| Formula | Space group | System | measured | Functional | Remark | IP [eV] |
|---|---|---|---|---|---|---|
| (100) In3P2Sb surface | No. 44 | 8.7 Å thick film | - | PBE | - | 4.98 |
| (11-20) magnesium silicon nitride surface | No. 156 | 7.7 Å thick film | - | r2SCAN | - | 4.92 |
| MoSSe | No. 12 | sheet, number of layers: 1 | - | r2SCAN+rVV10 | - | 5.77 |
| (010) α-PbO2-type germanium dioxide surface | No. 60 | 8.1 Å thick film | - | PBE | - | 7.73 |
| chromium(III) oxychloride | No. 59 | sheet, number of layers: 3 | - | rVV10 | - | 5.86 |
| (110) β-cristobalite silica surface | No. 122 | 10.7 Å thick film | SiO2 (amorphous): ionisation energy 9.4 eV | PBE0@PBE | - | 9.97 |
| SrSbSe2F | No. 129 | sheet, number of layers: 1 | - | PBEsol+D3(BJ) | - | 4.99 |
| Bi2Te2Se | No. 166 | sheet, number of layers: 1 | - | PBE+D3(BJ) | - | 5.37 |
| Ga3In3Se5Te | No. 8 | sheet, number of layers: 2 | - | PBE+D3(BJ) | doubtful | 5.23 |
| (0001) Na3As-type sodium antimonide surface | - | 9.5 Å thick film | Na3Sb (P63/mmc): ionisation energy 3.1 eV (film, effective photoemission threshold of photocathode) | PBE | - | 2.87 |
| MoSeTe | No. 186 | sheet, number of layers: 3 | - | rev-vdW-DF2 | doubtful | 5.73 |
| wulfenite (PbMoO4) | I41/a | (001) surface, 12.3 Å film | - | r2SCAN+rVV10 | - | 7.20 |
| (11-20) ordered ZnS0.8Se0.2 surface | No. 160 | 3.8 Å thick film | - | optB88-vdW | - | 6.26 |
| (11-20) ordered In0.6Al0.4As surface | No. 160 | 4.2 Å thick film | - | r2SCAN+rVV10 | - | 5.58 |
| WSSe | - | neutral missing S atom in a sheet, periodic cell with 36 atoms | - | PBE | doubtful | 5.01 |
| BiSbTe2Se | - | sheet | - | HSE06 | - | 5.71 |
| ordered In0.75Ga0.25Se | No. 8 | sheet, number of layers: 2 | - | PBE+D3(BJ) | doubtful | 5.51 |
| (0001) alpha-gallium oxide surface | - | 9.0 Å thick film | - | PBEsol | - | 6.94 |
| (001) cesium oxide surface | No. 58 | 10.5 Å thick film | - | r2SCAN+D3(BJ)-ATM | - | 1.62 |
| tellurium | - | (0001) film, ca. 12 Å thick | - | PW91 | - | 5.24 |
| (11-20) ordered ZnS0.5Te0.5 surface | No. 156 | 4.0 Å thick film | - | LDA | - | 5.96 |
| zinc-blende AlAs | F-43m | (110) surface, 12.2 Å film | AlAs (F-43m): ionisation energy 6 eV | PBE+D3(BJ) | - | 5.32 |
| Mg3Zn2CdTe6 | P31m | (10-10) surface, 13.4 Å film | - | r2SCAN | - | 5.84 |
| (001) ordered Ge0.5Si0.5O2 surface | No. 14 | 4.7 Å thick film | - | PBEsol+D3(BJ) | - | 8.22 |